Simulation summary

| Crystal | Space group | System | lab value | Method | Result |
|---|---|---|---|---|---|
| face-centered cubic ruthenium | - | - | Ru (hcp, P63/mmc): shear modulus 170 GPa (298 K, annealed), Young's modulus 432 GPa | LAK | near-Fermi-level density of states (DOS, window half-width ≈ 0.2 eV) 1.113 states/eV per atom; Fermi-surface average of vF 6.728 10⁵ m/s; GH 164.6 GPa; polycrystalline Young's modulus (Hill) 412.7 GPa; elastic stiffness c11 422.5 GPa; elastic stiffness c12 207.8 GPa |
| Nb2Ti3N5 | I4/mmm | +3% uniaxial strain along [100] | - | r2SCAN | near-Fermi-level density of states (DOS, window half-width ≈ 0.2 eV) 0.453 states/eV per atom; elastic strain energy 11.04 meV atom⁻¹; uniaxial stress (tension positive) 11.34 GPa |